Simulation summary

C1b MnPtSb(110), 11.0 Å thick layer; DFT-r2SCAN (remark: doubtful: it includes the strain energy of another functional's geometry); surface energy: 1.14 J/m2
δ′-LiAl₃(111) (space group No. 221), 11.6 Å thick layer; DFT-r2SCAN (remark: doubtful: it includes the strain energy of another functional's geometry); surface energy: 0.83 J/m2